Calculated properties

Formula  Symmetry  System  Functional  Density of states within about 0.4 eV of the Fermi energy [states/eV per atom]
Cu2GeSTe2  Cm  neutral Ge vacancy, 30-atom cell  BEEF-vdW  0.476
Sr3MgP  Pm-3m  neutral Sr vacancy, 40-atom cell  HSE  0.685
Ga5U3  Cmmm  germanium-on-gallium substitution (Ge_Ga) (site 2 of 3), doped with 20% germanium  r²SCAN  1.397
Ti2W2N3  I4/mmm  P substituting for N (next to 4 Ti and 2 W), 1 in 15  GGA-PBEsol  0.381
CGaMo2 MAX phase  -  lithium-on-gallium substitution (Li_Ga), 1 out of 8  HSE  0.396
P2S4Zr5  R-3m  neutral zirconium vacancy (V_Zr) (site 3 of 3), 33-site supercell  r2SCAN-L  0.461
Hf3Co4Ge2Si2  C2/m  -  BEEF-vdW  0.649
Ag7Al  P4/mmm  germanium-on-aluminum substitution (Ge_Al), 1 out of 4  HISS  0.236